## cobalt(II) carbonate [#167], copper at the cobalt position, on 1 of 8 sublattice sites
SCAN results
remark: doubtful: the moment doesn't fit the electron count, so bands are partly filled on this k-mesh
net spin moment of the cell: 3.006 μB
largest spin moment on one atom: 2.717 μB

## ordered W0.5Mo0.5SSe, chlorine at the selenium position in a sheet, +2.25% in-plane biaxial strain, 12.5% Cl doping
PBEsol results
remark: doubtful
net spin moment of the cell: 0.998 μB
largest spin moment on one atom: 0.228 μB

## Mg2VBr6 [P-31m], Se substituting for Br, 5.56% Se
r²SCAN results
net spin moment of the cell: 8 μB
largest spin moment on one atom: 2.666 μB

## CaZnO2 [P3m1], Cu substituting for Ca (site 1 of 3), 1 in 12
PBEsol results
net spin moment of the cell: 1 μB
largest spin moment on one atom: 0.553 μB

## CsKAgGaF6 [#216], barium at the cesium position, on 1 of 4 sublattice sites
PBE results
remark: doubtful: the k-mesh, or the interpolation on it, may be too coarse
net spin moment of the cell: 0.243 μB
largest spin moment on one atom: 0.011 μB

## LiInO2 [I41/amd], Mn substituting for Li, 1 in 8
r²SCAN results
remark: doubtful: the moment doesn't fit the electron count, so bands are partly filled on this k-mesh
net spin moment of the cell: 5.028 μB
largest spin moment on one atom: 4.524 μB

## HfZrS2Te2, neutral Te vacancy (next to 1 Hf and 2 Zr) in a sheet, 36-atom cell
PBEsol results
remark: doubtful: the moment doesn't fit the electron count, so bands are partly filled on this k-mesh
net spin moment of the cell: 1.492 μB
largest spin moment on one atom: 0.139 μB

## In2CTe [#160], neutral indium vacancy (3-fold site), biaxially strained by -1% in the (0001) plane (ordered-cell indices), supercell of 28 atoms
PBE results
remark: doubtful
net spin moment of the cell: 2.926 μB
largest spin moment on one atom: 0.248 μB

## Mg3NH3 [Pm-3m], neutral N vacancy, 56-atom cell
PBEsol results
remark: doubtful
net spin moment of the cell: 0.923 μB

## ordered AlP0.5Sb0.5 [#115], neutral phosphorus vacancy, cell size N_atoms = 32
LAK results
remark: doubtful: the moment doesn't fit the electron count, so bands are partly filled on this k-mesh
net spin moment of the cell: 0.660 μB
largest spin moment on one atom: 0.028 μB

## ilmenite-type MgSnO3 [R-3], Cu substituting for Mg, 1 in 8
PBE+D3(BJ) results
net spin moment of the cell: 0.999 μB
largest spin moment on one atom: 0.630 μB

## beta-magnesium silicide, neutral magnesium vacancy, cell size N_atoms = 24
PBEsol results
remark: doubtful
net spin moment of the cell: 0.214 μB
largest spin moment on one atom: 0.012 μB